Computed values

Crystal; Space group; System; Method; Remark; Isotropic ¹⁷⁷Hf hyperfine coupling a [MHz]; Axial ¹⁷⁷Hf hyperfine coupling b (A∥ = a + 2b) [MHz]
HfO2; Pca21; interstitial H next to interstitial O, charge 0, spin 1/2, about C1 symmetry, nucleus: Hf with 8 O at 2.09 to 2.58 Å, 2.12 Å from the atom with the most spin; HSE06; "this charge is never the stable one; the electron may be partly the host's own; the isotropic part lacks core polarization"; -12.2; 0.60
HfSiO4; I41/amd; N on O's site next to a vacancy of O, charge 0, spin 1/2, about Cs symmetry, nucleus: Hf with 1 N at 2.11 Å and 7 O at 2.12 to 2.33 Å, 3.54 Å from the atom with the most spin; HSE06; "this charge is never the stable one; the isotropic part lacks core polarization"; 64.3; 3.75
ZrHfO4; Pc; lanthanum dopant on a hafnium site (La_Hf), polar orthorhombic phase, Hf and Zr in alternate (001) planes, charge 0, spin 1/2, about C1 symmetry, nucleus: Hf with 7 O at 2.02 to 2.23 Å, 2.2 Å from the atom with the most spin; PBEsol on HSE06 geometries; "a lower, rearranged state exists; the defect's images may have set the spin's place; the isotropic part lacks core polarization"; -17.4; -0.42